With LDA, we obtain for Se substituting for Sb (next to 4 Ga) in InGa4As2Sb3 (Cm) (1 in 9) (remark: doubtful: it includes the strain energy of another functional's geometry) a substitution energy of -0.1 eV. With HSE06, we obtain for Be substituting for Al (next to 4 As) in Al4PAs3 (P-4m2) (1 in 16) (remark: doubtful: it includes the strain energy of another functional's geometry) a substitution energy of 1.8 eV. With vdW-DF3-opt1, we obtain for substitutional gallium on the silicon site in Sr₂AgGeSi₂ (Fmmm) (1-in-8 replacement) (remark: doubtful: it includes the strain energy of another functional's geometry) a substitution energy of 0.1 eV. Calculations on substitutional rhenium on the molybdenum site in Mo₂Ga₂C (molybdenum gallium carbide) (P6₃/mmc) (1-in-16 replacement) with MACE-MPA-0 (machine-learned potential) yield a substitution energy of 0.5 eV. With r2SCAN+SOC, we obtain for Zn substituting for Al in Sc3RhAl3Si2 (P-62m) (1 in 9) (remark: doubtful: it includes the strain energy of another functional's geometry) a substitution energy of 0.3 eV. With PET-OMat-S (machine-learned potential), we obtain for substitutional strontium on the barium site (12-fold site) in Ba₄As (barium arsenide) (R-3m) (1-in-28 replacement) a substitution energy of -0.1 eV. Calculations on Ta substituting for Sc in Sc2CrPt9 (P4/mmm) (1 in 4) with r2SCAN+rVV10 (remark: doubtful: it includes the strain energy of another functional's geometry) yield a substitution energy of 1.0 eV. Calculations on substitutional tungsten on the hafnium site in Sc-Hf-Pd-Ga compound ScHfPd₄Ga₂ (P-6m2) (1-in-4 replacement) with TM (remark: doubtful: it includes the strain energy of another functional's geometry) yield a substitution energy of 3.2 eV. With r2SCAN+SOC, we obtain for substitutional antimony on the titanium site in dititanium carbide (Ti₂C) (I4₁/amd) (1-in-16 replacement) (remark: doubtful: it includes the strain energy of another functional's geometry) a substitution energy of 3.3 eV. With HSE06, we obtain for substitutional germanium on the silicon site in MgSnSi₂O₇ (C2) (1-in-6 replacement) (remark: doubtful: it includes the strain energy of another functional's geometry) a substitution energy of 3.6 eV. Calculations on Te substituting for Se (site 3 of 7) in TiSn3SSe7 (Pm) (1 in 14) with PET-OMat-S+D3(BJ) (machine-learned potential) yield a substitution energy of 0.5 eV. With LDA, we obtain for As substituting for Se (site 2 of 3) in ZrPt2S3Se3 (P3m1) (1 in 12) (remark: doubtful: it includes the strain energy of another functional's geometry) a substitution energy of 0.3 eV. Calculations on W substituting for Mo (next to 2 Mo and 6 Ta) in Ta5Mo3 (Pmm2) (1 in 12) with TM (remark: doubtful: it includes the strain energy of another functional's geometry) yield a substitution energy of 0.2 eV. Calculations on substitutional arsenic on the selenium site (site 1 of 2) in ordered MoS₁.₅Se₀.₅ (R3m) (1-in-6 replacement) with r2SCAN+D3(BJ) yield a substitution energy of 1.5 eV. Calculations on substitutional hafnium on the neptunium site in Np-Pt-In compound Np₂Pt₂In (P4/mbm) (1-in-12 replacement) with r2SCAN (remark: not the ground state; doubtful: it includes the strain energy of another functional's geometry) yield a substitution energy of -0.4 eV. Calculations on Ag substituting for Au in antiperovskite Rb3AuO (Pm-3m) (1 in 7) with PET-OMat-S (machine-learned potential) yield a substitution energy of 0.8 eV.